Simulation summary

| Crystal | Case | Functional | Remark | Relative enthalpy at 298 K (vs. separated reactants) [kJ/mol] |
|---|---|---|---|---|
| the reactant complex of the gas-phase ligand exchange TiH2Cl2 + BH3 → TiH3Cl + BH2Cl | singlet | ωB97M-V//ωB97X-D3(BJ) | not checked against measurements | -208.9 |
| intermediate species in the vapor-phase oxidative addition IrCl₃ + SiH₂Cl₂ → IrH(SiHCl₂)Cl₃ | S = 1, with both the original and the newly formed bonds | PBE0-D3(BJ)//ωB97X-D3(BJ) | not checked against measurements; strong spin-orbit coupling is left out | -83.2 |
| prereaction complex for the ligand exchange RhHCl₂(g) + AlH₃(g) → RhH₂Cl(g) + AlH₂Cl(g) | total spin 1 | ωB97M-V//ωB97X-D3(BJ) | not checked against measurements | -90.7 |
| entrance-channel complex of the gas-phase RhCl₃ + CH₃CH₂OH → Rh(CH₃CH₂O)Cl₂ + HCl protolysis | S = 0 | r²SCAN-D4//ωB97X-D3(BJ) | not checked against measurements; a ground state's spin is unsure | -107.8 |